Calculated properties

[PBEsol] PbZnCu2O4 (No. 12): atomic volume = 13.3 Å3/atom
[HSE06] OsSi2 (No. 225), at the lattice parameters of FeSi2 (remark: without LO-TO splitting): highest Γ-point phonon frequency = 421 cm-1
[HSE06] In3B2As5 (No. 44): computed lowest direct band-gap energy E_dir = 0.570 eV, harmonic average of the effective mass of holes over crystal directions = 0.101 m₀
[HSE06] AgAuZr2 (No. 25), at the lattice parameters of Zr2AuZn: computed band-gap energy = 0.00 eV
[AM05] SrMgCu2Zn2 (P-3m1): formation enthalpy = -0.09 eV/atom
[r²SCAN] Ag2Al2Se2TeS (P1), at 2 GPa: static dielectric constant κ = 8.7
[r²SCAN] Mg4SnS3Se2 (Imm2): lowest q = 0 optical phonon frequency ν_opt (minus sign if imaginary) = 68.22 cm-1
[PBEsol] SnPdF6 (No. 166): lowest q = 0 optical phonon frequency ν_opt (minus sign if imaginary) = -80.87 cm-1
[HSE06+BSE] Hf3SiO8 (P-43m): binding energy E_b of the lowest-energy direct exciton = 0.709 eV, E_opt (first bright exciton) = 5.385 eV, refractive index at λ = 589 nm from the Bethe–Salpeter equation = 2.191
[PBEsol] Ba4MgAl (P4/mmm), on the lattice of Ba4MgIn (remark: without LO-TO splitting): highest Γ-point phonon frequency = 161 cm-1
[r²SCAN] InGd5 (No. 123) (remark: doubtful: it relaxed to a cell whose proportions differ from the given one's by over 8%): C13 = 34.37 GPa, C33 = 52.91 GPa, C44 = 40.55 GPa, largest single-site spin moment (m_max) = 7.944 μ_B, VRH Poisson's ratio = 0.252, polycrystalline longitudinal sound velocity = 3.138 km/s
[PBEsol] SnZrO4 (No. 119), (001)-plane biaxial strain: +2.4%: atomic volume = 14.4 Å3/atom